We ran DFT-r2SCAN on the intrinsic stacking fault on (111) in Ir (Fm-3m) (under 2% compressive biaxial strain in the plane) (remark: not checked against measurements) and found that its fault energy per unit area is 449 mJ/m². We ran PBEsol on r²SCAN geometries on the stacking fault on the (0001) plane of hexagonal Si₂V (P6₂22, No. 180) (with a shift of 1/6[2-1-10]) (remark: the same calculation in r2SCAN missed its lab check) and found that its fault energy per unit area is 330 mJ/m². We ran DFT-r2SCAN on the I2-type BSF on (0001) in hexagonal OZn (P6₃mc, No. 186) (with 2×10²⁰ free holes per cm³) (remark: not checked against measurements) and found that its fault energy per unit area is 67.8 mJ/m². When the single Shockley fault with Zhdanov notation (4,2) on (0001) in hexagonal CSi (P6₃mc, No. 186) (6H polytype, Zhdanov numbers counted towards the Si face) is calculated with HSE06 on r²SCAN geometries, the fault energy per unit area is 2.0 mJ/m². We ran PBEsol on r²SCAN geometries on the I_1 stacking fault on (0001) in hexagonal AlN (P6₃mc, No. 186) (with 2×10²⁰ free holes per cm³) (remark: not checked against measurements) and found that its fault energy per unit area is 96.5 mJ/m². We ran DFT-r2SCAN on the (111) coherent twin boundary in cubic Pt₃Ti (Pm-3m, No. 221) (remark: not checked against measurements) and found that its fault energy per unit area is -42.9 mJ/m². We ran HSE06 on r²SCAN geometries on the intrinsic stacking fault on (111) in BN (F-43m) (under 2% compressive biaxial strain in the plane) (remark: not checked against measurements) and found that its fault energy per unit area is 155 mJ/m². When the (111) coherent twin boundary in cubic AlSb (F-43m, No. 216) (a rotation twin, under 2% tensile biaxial strain in the plane) is calculated with HSE06 on r²SCAN geometries (remark: not checked against measurements), the fault energy per unit area is 17.4 mJ/m². We ran LDA on r²SCAN geometries on the coherent twin boundary on (111) in AlAs (F-43m) (a rotation twin, under 3% tensile strain along the plane's normal, counting the work against that constant stress) (remark: not checked against measurements) and found that its fault energy per unit area is 4.4 mJ/m². We ran LDA on r²SCAN geometries on the (110) APB in cubic AlRu (Pm-3m, No. 221) (with a shift of 1/2[1-11], after sliding sideways from the ideal structure, under 2% compressive biaxial strain in the plane) (remark: the same calculation in r2SCAN missed its lab check) and found that its fault energy per unit area is 568 mJ/m². We ran PBEsol on r²SCAN geometries on the I2-type BSF on (0001) in hexagonal InN (P6₃mc, No. 186) (remark: the same calculation in r2SCAN missed its lab check) and found that its fault energy per unit area is 68.8 mJ/m². We ran PBEsol on r²SCAN geometries on the intrinsic fault in the (111) stacking of a random fcc Al₀.₈₃₃Zn₀.₁₆₇ alloy (without segregation) (remark: the same calculation in r2SCAN missed its lab check) and found that its γ_SF is 152 mJ/m². We ran PBEsol on r²SCAN geometries on the three-layer twin on (111) in cubic Rh (Fm-3m, No. 225) (both faces together) (remark: not checked against measurements) and found that its fault energy per unit area is 211 mJ/m². We ran LDA on r²SCAN geometries on the (110) APB in cubic InSb (F-43m, No. 216) (after sliding sideways from the ideal structure) (remark: not checked against measurements) and found that its fault energy per unit area is 194 mJ/m². We ran RPBE on r²SCAN geometries on the (110) APB in cubic CuPd (Pm-3m, No. 221) (with a shift of 1/2[1-11], after sliding sideways from the ideal structure) (remark: the same calculation in r2SCAN missed its lab check) and found that its fault energy per unit area is 129 mJ/m². When the (111) APB in cubic GaNi₃ (Pm-3m, No. 221) (with a shift of 1/2[1-10], after sliding sideways from the ideal structure) is calculated with PBEsol on r²SCAN geometries (remark: the same calculation in r2SCAN missed its lab check), the fault energy per unit area is 81.4 mJ/m².